{"formula": "CaAl2Te4(100) slab", "sg": "I422", "case": "film 8.0 angstroms in thickness", "xc": "HSE", "electron affinity χ [eV]": 3.5}
{"formula": "BaCu2Se2", "sg": "P-3m1", "case": "(11-20) surface, 4.2 Å film", "xc": "PBEsol+D3", "electron affinity χ [eV]": 2.4}
{"formula": "RbLiCl2(100) slab", "sg": "P4/nmm", "case": "film 7.1 angstroms in thickness", "xc": "WC", "electron affinity χ [eV]": 1.6}
{"formula": "SnGe2(001) slab", "sg": "Imma", "case": "12.0 Å film with H-terminated surfaces", "xc": "r²SCAN", "electron affinity χ [eV]": 4.0}
{"formula": "Bi2Se3(100) slab", "sg": "P21/m", "case": "film 14.4 angstroms in thickness", "xc": "WC", "electron affinity χ [eV]": 4.6}
{"formula": "ZrPtSSe3", "case": "Sn-for-Zr substitution (Sn_Zr) in a sheet, 1 in every 6 substituted", "xc": "BLYP", "remark": "doubtful", "electron affinity χ [eV]": 4.6}
{"formula": "GeSiC(110) slab", "sg": "I41md", "case": "film 7.1 angstroms in thickness", "xc": "r²SCAN", "electron affinity χ [eV]": 4.8}
{"formula": "AgBiF4(110) slab", "sg": "I41md", "case": "film 10.8 angstroms in thickness", "xc": "HISS+SOC", "electron affinity χ [eV]": 3.6}